First-principles data

Compound & Space group & Method & Result \\
\hline
Ti$_{2}$GdNaO$_{6}$ & Pmc2$_{1}$, No. 26 & r²SCAN+U, with HSE06's ε∞ & highest zone-centre vibrational frequency including the LO shift 888 cm-1; largest principal refractive index 2.23 \\
GaFeMgO$_{4}$ & Imma, No. 74 & r²SCAN, with HSE06's ε∞ & highest zone-centre vibrational frequency including the LO shift 700 cm-1 \\
Ta$_{2}$CoMg$_{2}$O$_{8}$ & C2/c, No. 15 & r²SCAN, with HSE06's ε∞ & highest zone-centre vibrational frequency including the LO shift 851 cm-1; zero-frequency birefringence 0.841 \\
V$_{4}$Fe$_{2}$O$_{13}$ & P2$_{1}$/c, No. 14 & r²SCAN+U, with HSE06's ε∞ & highest zone-centre vibrational frequency including the LO shift 1046 cm-1; largest principal refractive index 2.06 \\
CoTa2O6 & P42/mnm & r²SCAN+U, with HSE06's ε∞ & highest zone-centre vibrational frequency including the LO shift 888 cm-1; zero-frequency birefringence 0.0019 \\
FePO4 & Cmcm & r²SCAN+U, with HSE06's ε∞ & highest zone-centre vibrational frequency including the LO shift 1192 cm-1; zero-frequency birefringence 0.515 \\
SrV2O5 & Pmmn & r²SCAN+U, with HSE06's ε∞ & highest zone-centre vibrational frequency including the LO shift 1015 cm-1; largest principal refractive index 1.98 \\
BaAgS$_{2}$O$_{8}$ & C2/m, No. 12 & r²SCAN, with HSE06's ε∞ & highest zone-centre vibrational frequency including the LO shift 1308 cm-1 \\
Co3Al2Si3O12 & Ia-3d & r²SCAN+U, with HSE06's ε∞ & highest zone-centre vibrational frequency including the LO shift 1039 cm-1; reciprocal effective permittivity for polarons (1/ε∞ − 1/ε0) 0.237 \\
NaGaVO4 & P2/c & r²SCAN+U, with HSE06's ε∞ & highest zone-centre vibrational frequency including the LO shift 762 cm-1; largest principal refractive index 2.10 \\
CoAs2O6 & P-31m & r²SCAN+U, with HSE06's ε∞ & highest zone-centre vibrational frequency including the LO shift 780 cm-1; reciprocal effective permittivity for polarons (1/ε∞ − 1/ε0) 0.166 \\
V$_{3}$NaO$_{7}$ & C2, No. 5 & r²SCAN+U, with HSE06's ε∞ & highest zone-centre vibrational frequency including the LO shift 975 cm-1 \\